DFT results

[the learned potential PET-OMATPES, at its own relaxed structure and not DFT's] VZr2P2 [I4/mmm]: volume, as a learned potential alone relaxes it = 16.70 Å³ per atom, formation energy, as a learned potential alone relaxes it = -1.301 eV per atom, energy above rivals, as a learned potential alone relaxes it = 36 meV per atom
[VASP (PBEsol with hybrid band edges)] beryllium-doped GaP with a dopant concentration of 10^19 cm⁻³, grown at 1000 °C and anion share 0.5 (remark: in holes, at the solubility limit): log10 of the doping limit per cm³ = 19.41
[VASP (PBE)] 10 µm zinc-blende BN layer doped at 1×10¹⁶ cm⁻³ (remark: an upper limit): log10 of the tunnelling current at breakdown = -20 A/cm²
[r2SCAN+U, scaled to measurement] MgAl2S4 [Fd-3m], ion: Mn2+: energy of Mn²⁺'s emission from r2SCAN+U = 2.16 eV